Calculated properties

crystal & system & functional & remark & result \\
\hline
OH-terminated amorphous TiO2 (4.1 OH nm⁻²) & reaction Ru(acac)2(CO)2 → Ru(acac)2(CO)* + CO (Ru(acac)2(CO)2 = bis(acetylacetonato)dicarbonylruthenium), cell footprint 1.46 nm² & r²SCAN+rVV10 & this method missed its lab check on barriers; a lower, reacted state exists; one patch of a glass that a learned potential made & E_TS − E_IS, with the adsorbed state as initial state (IS) 1.55 eV \\
Cu (111), bare & reaction Ta(NMe2)5 → Ta(NMe2)4* + NMe2* (Ta(NMe2)5 = pentakis(dimethylamido)tantalum) at a full inhibitor layer of aniline (bound by aniline → C6H6N* + ½ H2; 5.4 per nm²), 1.48 nm² supercell, gas pressure 10 Pa & transition-state theory on r²SCAN+rVV10 & not checked against measurements; a higher saddle may lie on the way; a product has no bond to the surface, and might desorb; a surface atom is drawn up, over an unknown barrier; an unconfirmed saddle; the product can fall back, so it assumes a further step that takes 1 s; with estimated vibrations & log10 of the net turnover frequency in s⁻¹ at 150 °C, neglecting competing reactions -39.7; log10 of the net turnover frequency in s⁻¹ at 250 °C, neglecting competing reactions -35.0; log10 of the net turnover frequency in s⁻¹ at 350 °C, neglecting competing reactions -31.7 \\
OH-terminated amorphous SiO2 (4.1 OH nm⁻²) & HfCl4 adsorbed on a full inhibitor layer of phenol (bound by phenol + OH* → C6H5O* + H2O; 4.1 per nm²), cell footprint 1.45 nm² & transition-state theory on r²SCAN+rVV10 & not checked against measurements; one patch of a glass that a learned potential made; the slab has a lower form; with estimated vibrations & molecular desorption activation energy from the local Arrhenius slope at 250 °C 0.44 eV; log10 A (s⁻¹), molecular desorption, 250 °C 16.5; log10 of the molecular desorption rate constant in s⁻¹ at 150 °C 11.3; log10 of the molecular desorption rate constant in s⁻¹ at 250 °C 12.3; log10 of the molecular desorption rate constant in s⁻¹ at 350 °C 12.9 \\
bare Ru(0001) & reaction NiCp2 → C10H9Ni* + H* (by C-H scission; NiCp2 = bis(cyclopentadienyl)nickel) at a full inhibitor layer of (dimethylamino)trimethylsilane (bound by SiMe3(NMe2) → SiC5H14N* + ½ H2; 1.9 per nm²), less one molecule per cell,, 1.57 nm² cell & rev-vdW-DF2//r²SCAN+rVV10 & not checked against measurements & reaction energy from the separated reactants to the adsorbed products -3.85 eV \\
clean TiN (100) facet & reaction Ru(cymene)(chd) → Ru(chd)* + cymene* (Ru(cymene)(chd) = (1,3-cyclohexadiene)(p-cymene)ruthenium) at a full inhibitor layer of aniline (bound by aniline → C6H6N* + ½ H2; 4.5 per nm²), 1.78 nm² supercell, gas pressure 10 Pa & transition-state theory on optB88-vdW//r²SCAN+rVV10 & not checked against measurements; a surface atom is drawn up, over an unknown barrier; from a constrained structure, not a true saddle; its electronic state is in doubt; the final products' energy is unknown; with estimated vibrations & log10 of the net turnover frequency in s⁻¹ at 150 °C, neglecting competing reactions -63.7; log10 of the net turnover frequency in s⁻¹ at 250 °C, neglecting competing reactions -52.0; log10 of the net turnover frequency in s⁻¹ at 350 °C, neglecting competing reactions -44.0 \\
W (110), bare & reaction [C2H5O]* + HfI4 → I* + [C2H5O]HfI3 at a full inhibitor layer of ethanol (bound by EtOH → C2H5O* + ½ H2; 6.7 per nm²), 1.48 nm² supercell, gas pressure 10 Pa & transition-state theory on r²SCAN+rVV10 & not checked against measurements; a lower path may exist; from a constrained structure, not a true saddle; the top may be a constrained point on the way into the layer; with estimated vibrations & Arrhenius E_a of the reaction from the adsorbed state at 250 °C 1.19 eV; base-10 logarithm of the unimolecular rate constant from the adsorbed state in s⁻¹ at 250 °C 0.6; log10 of the reverse rate constant in s⁻¹ at 250 °C -0.9; log10 of the reactive sticking coefficient at 250 °C -12.4 \\
amorphous-like RuO2 layer on Ru(0001) with 3.8 surface OH per nm² (modelling Ru's native oxide) & reaction O-H* + HfCpCl3 → O-Hf(C5H5)Cl2* + HCl (HfCpCl3 = trichloro(cyclopentadienyl)hafnium), cell footprint 1.57 nm² & r²SCAN+rVV10 & one patch of a glass that a learned potential made; other bonds change too & product-state length of the newly formed Hf–O bond 2.13 Å \\
hydroxylated wurtzite ZnO(0001), with 5.6 bridging OH per nm² & reaction [C6H6N]* + HfCl4 → Cl* + [C6H6N]HfCl3 at a full inhibitor layer of aniline (bound by aniline + OH* → C6H6N* + H2O; 4.9 per nm²), less one molecule per cell,, 1.44 nm² cell & HSE06-D3(BJ)//r²SCAN+rVV10 & not checked against measurements; in the adsorbed product the ligand only bridges to the surface; the polar slab has an unscreened field & reaction energy from the separated reactants to the adsorbed products -0.32 eV \\
wurtzite CoO(0001) with 5.7 bridging OH per nm² (a model of cobalt's native oxide), carrying the product of Ru(EtCp)2 → C14H17Ru* + H* (by C-H scission, and then H2O leaves to the gas, taking the surface's OH with it) & reaction Ru(EtCp)(C7H8)* + H2 → RuH(C7H8)* + EtCpH, cell footprint 1.40 nm² & rev-vdW-DF2//r²SCAN+rVV10 & not checked against measurements; other bonds change too; the precursor's own reaction is doubtful; this method nearly closes the oxide's gap & reaction energy from the separated reactants to the separated products 1.77 eV; desorption energy of the gaseous by-product 0.77 eV \\
Cu2O(100) with 5.6 bridging OH per nm² (a model of copper's native oxide), carrying the product of O-H* + Ru(EtCp)(dmpd) → O-Ru(EtCp)* + Hdmpd & reaction Ru(EtCp)* + H2 → RuH* + EtCpH, 1.43 nm² cell, gas at 10 Pa & transition-state theory on r²SCAN+rVV10 & not checked against measurements; a spin crossing wasn't calculated; the precursor's own reaction is doubtful; the product can fall back, so it assumes a further step that takes 1 s & log10 of the net turnover frequency in s⁻¹ at 150 °C, neglecting competing reactions -12.3; log10 of the net turnover frequency in s⁻¹ at 250 °C, neglecting competing reactions -12.0; log10 of the net turnover frequency in s⁻¹ at 350 °C, neglecting competing reactions -11.3; log10 of the net turnover frequency in s⁻¹ at 450 °C, neglecting competing reactions -8.7 \\
(0001)-oriented hexagonal La2O3 with a hydroxyl-terminated surface carrying 10.0 OH sites per nm² & reaction Ru(tmm)(CO)3 → RuC7H6O3* (in which the surface's O-H bond parts; Ru(tmm)(CO)3 = tricarbonyl(trimethylenemethane)ruthenium), cell footprint 1.20 nm² & r²SCAN+rVV10 & this method missed its lab check on barriers; includes a rearrangement of the surface; the slab has a lower form; the surface has many forms, and lower ones may exist & E_TS − E_IS, with the adsorbed state as initial state (IS) 0.57 eV \\
Si(100)-(2×1), with one H on each dimer atom, carrying the product of Si-H* + MoO2Cl2 → Si-MoO2Cl* + HCl (with one of its O inserted into a bond of the surface) & reaction MoOCl(μ-O)* + H2 → MoHO(μ-O)* + HCl, 1.18 nm² supercell, gas pressure 10 Pa & transition-state theory on optB88-vdW//r²SCAN+rVV10 & not checked against measurements; a barrierless path may exist; a lower path may exist; a spin crossing wasn't calculated; the precursor's own reaction is doubtful & Arrhenius E_a of the reaction from the adsorbed state at 250 °C 1.38 eV; base-10 logarithm of the unimolecular rate constant from the adsorbed state in s⁻¹ at 250 °C 0.3; log10 of the reverse rate constant in s⁻¹ at 250 °C 11.2 \\